Computed values

- α-quartz SiO₂(0001) surface with 9.7 F atoms/nm², etch step (*O)SiF3 + *Si-F → *O-*Si + SiF4(g) (SiF4 leaving, with a neighbour's F; once the site has reacted with 1 HF), in-plane cell area of 1.44 nm²: RPBE//r2SCAN+rVV10 (remark: not checked against measurements; the atom is taken from another neighbour than the equation's) reaction energy (to the separated products, at the best site found) 1.12 eV
- CH₃OH* → CH₃O* + H* on Rh(211) already carrying 5.6 × 10¹⁴ Cl adatoms/cm², A = 1.07 nm²: optB88-vdW//rev-vdW-DF2 (remark: not checked against measurements) reaction energy for separately adsorbed reactants and products 0.39 eV
- the reaction Al(Me-amd)Cl* → AlCl* + Me-amd* on Al-terminated Ni2Al3(10-11), Me-amd: N,N'-dimethylacetamidinate: rev-vdW-DF2 (remark: this method puts whole depositions too far uphill) reaction energy for separately adsorbed reactants and products 0.08 eV
- the reaction AlH3I* → AlH2I* + H* on Al/Cu-terminated θ-CuAl2(101): optB88-vdW//rev-vdW-DF2 (remark: this method puts whole depositions too far uphill) reaction energy for separately adsorbed reactants and products -0.29 eV